Compound & Space group & System & Method & Result \\
\hline
hexagonal C1 Mo2 P1 & P6$_3$/mmc, No. 194 & - & DFT (PBEsol) & lowest optical phonon at the zone centre (negative if imaginary) 84.89 cm⁻¹ \\
tetragonal Ca1 Hg1 Te4 Zn2 & I$\bar{4}$, No. 82 & - & DFT (PBEsol) & lowest optical phonon at the zone centre (negative if imaginary) 27.71 cm⁻¹ \\
Li5NBr2 & Immm & +1.12% shear strain between [010] and [100] & r2SCAN meta-GGA & lowest optical phonon at the zone centre (negative if imaginary) 81.49 cm⁻¹ \\
Sc2MnNbO7 & Cm & - & DFT (PBEsol) & lowest optical phonon at the zone centre (negative if imaginary) 88.76 cm⁻¹ \\
C49 TiSi$_2$ & - & +1.5% axial strain in the [001] direction & HSE06 hybrid DFT & lowest optical phonon at the zone centre (negative if imaginary) 202.4 cm⁻¹ \\
SrGa4O7 & C2/c & +1.6% uniaxial strain along [001], other dimensions held & r2SCAN meta-GGA & lowest optical phonon at the zone centre (negative if imaginary) 76.64 cm⁻¹ \\
AlNbO4 & F-43m & - & DFT (PBEsol) & lowest optical phonon at the zone centre (negative if imaginary) 45.38 cm⁻¹; mean electronic relative permittivity 2.314; long-wavelength refractive index (mean over directions) 1.521; birefringence (extraordinary less ordinary index) 0.000 \\
rhombohedral O6 Pb1 Sc2 Ti1 & R3, No. 146 & - & DFT (PBEsol) & lowest optical phonon at the zone centre (negative if imaginary) 78.39 cm⁻¹; mean electronic relative permittivity 6.198; long-wavelength refractive index (mean over directions) 2.490; birefringence (extraordinary less ordinary index) -0.084 \\
tetragonal Be1 Se5 Zn4 & I$\bar{4}$, No. 82 & - & DFT (PBEsol) & lowest optical phonon at the zone centre (negative if imaginary) 79.51 cm⁻¹; mean electronic relative permittivity 7.104; long-wavelength refractive index (mean over directions) 2.665; birefringence (extraordinary less ordinary index) 0.003 \\
rhombohedral Hg1 S1 Se1 Zn1 & R3m, No. 160 & under biaxial strain of -1.5% in the (0001) plane & optPBE-vdW & lowest optical phonon at the zone centre (negative if imaginary) 16.02 cm⁻¹ \\
2H-NbS$_2$ & - & +1% axial strain in the [11$\bar{2}$0] direction & r2SCAN+D3(BJ) & lowest optical phonon at the zone centre (negative if imaginary) 33.85 cm⁻¹ \\
hexagonal La1 P1 Pt1 & P6$_3$/mmc, No. 194 & - & DFT (PBEsol) & lowest optical phonon at the zone centre (negative if imaginary) 39.91 cm⁻¹; resistivity from phonons at 300 K (in the basal plane) 38.08 μΩ cm; resistivity from phonons at 300 K (along c) 116.3 μΩ cm; electron-phonon coupling constant λ 0.286; electrons' mean free path at 300 K 6.547 nm \\
trigonal Br1 Cs3 F2 & P$\bar{3}$m1, No. 164 & - & r2SCAN meta-GGA & lowest optical phonon at the zone centre (negative if imaginary) 40.81 cm⁻¹; mean electronic relative permittivity 2.430; long-wavelength refractive index (mean over directions) 1.559; birefringence (extraordinary less ordinary index) 0.016 \\
monoclinic In1 Li2 Se4 Y1 & P2/m, No. 10 & - & DFT (PBEsol) & lowest optical phonon at the zone centre (negative if imaginary) 52.62 cm⁻¹ \\
Sn2GeS5Se & P3m1 & on the lattice of Sn2PtS5Se & r2SCAN+rVV10 & lowest optical phonon at the zone centre (negative if imaginary) 26.12 cm⁻¹ \\
CuV2O6 & P-1 & +0.5% uniaxial strain along [001] & MACE-MPA-0+D3(BJ) (machine-learned potential) & lowest optical phonon at the zone centre (negative if imaginary) 100.2 cm⁻¹ \\
orthorhombic Cu1 Ir1 Ti1 & Cmcm, No. 63 & lattice parameters set to ZrIrCu values & DFT (PBEsol) & lowest optical phonon at the zone centre (negative if imaginary) 57.88 cm⁻¹ \\
Ga3As2Sb & Pmn21 & - & DFT (PBEsol) & lowest optical phonon at the zone centre (negative if imaginary) 46.85 cm⁻¹; mean lattice thermal conductivity at 300 K 16.35 W/(m K); mean lattice thermal conductivity at 300 K with a single isotope of each element 16.58 W/(m K) \\
In2Ag2SnSb & P4mm & - & HSE06 hybrid DFT & lowest optical phonon at the zone centre (negative if imaginary) 28.27 cm⁻¹ \\
CrB-type VB & - & -2.4% axial strain along [010] at fixed cross-section & PET-OMAD-S (machine-learned potential) & lowest optical phonon at the zone centre (negative if imaginary) 289.1 cm⁻¹ \\
cubic As1 Li1 Ru1 Zr1 & F$\bar{4}$3m, No. 216 & - & DFT (PBEsol) & lowest optical phonon at the zone centre (negative if imaginary) 175.6 cm⁻¹; mean electronic relative permittivity 18.96; long-wavelength refractive index (mean over directions) 4.354; birefringence (extraordinary less ordinary index) 0.000 \\
MgSc2Pd3 & P4/mmm & +1.2% uniaxial strain along [110] & HSE06 hybrid DFT & lowest optical phonon at the zone centre (negative if imaginary) 78.84 cm⁻¹ \\
trigonal S2 Se4 Ti3 & P3m1, No. 156 & under biaxial strain of +1% in the (0001) plane & rVV10 & lowest optical phonon at the zone centre (negative if imaginary) 25.09 cm⁻¹ \\
tetragonal Au1 Ni1 & P4/nmm, No. 129 & - & DFT (PBEsol) & lowest optical phonon at the zone centre (negative if imaginary) 77.20 cm⁻¹ \\
hexagonal Hf2 In1 N1 & P6$_3$/mmc, No. 194 & +3% biaxial strain in (11$\bar{2}$0), no Poisson relaxation & r2SCAN meta-GGA & lowest optical phonon at the zone centre (negative if imaginary) 44.99 cm⁻¹ \\
Ga4AlN5 & I-4m2 & on the lattice of In4AlN5 & PET-MAD-S 1.6 (machine-learned potential) & lowest optical phonon at the zone centre (negative if imaginary) 99.06 cm⁻¹ \\
cubic Hf3 Mg1 N4 & Pm$\bar{3}$m, No. 221 & - & GAM & lowest optical phonon at the zone centre (negative if imaginary) 141.9 cm⁻¹ \\
monoclinic Ge3 Pb2 Si1 & Cm, No. 8 & at a pressure of 4 GPa & PET-OMat-S (machine-learned potential) & lowest optical phonon at the zone centre (negative if imaginary) 29.38 cm⁻¹ \\
tetragonal Al4 Ni3 Ru1 & P4/mmm, No. 123 & - & DFT (PBEsol) & lowest optical phonon at the zone centre (negative if imaginary) 110.2 cm⁻¹ \\
monoclinic Ac1 K2 La1 Se4 & P2/m, No. 10 & - & DFT (PBEsol) & lowest optical phonon at the zone centre (negative if imaginary) 50.31 cm⁻¹; mean electronic relative permittivity 5.264; long-wavelength refractive index (mean over directions) 2.294 \\
cubic Te2 Zr1 & Fd$\bar{3}$m, No. 227 & - & MACE-MPA-0 (machine-learned potential) & lowest optical phonon at the zone centre (negative if imaginary) 43.45 cm⁻¹ \\
Au5Ni & P4/mmm & on the lattice of Pt5Ni & r2SCAN meta-GGA & lowest optical phonon at the zone centre (negative if imaginary) 53.38 cm⁻¹ \\